First-principles data

- SiHF2 adsorbed on Si-terminated Mo5Si3(110): rev-vdW-DF2 smallest bond length between Si of the adsorbate and Mo of the surface 2.42 Å, smallest bond length between H of the adsorbate and Mo of the surface 1.81 Å, F-Si bond length of the adsorbed species 1.61 Å, Si-H bond length of the adsorbed species 1.66 Å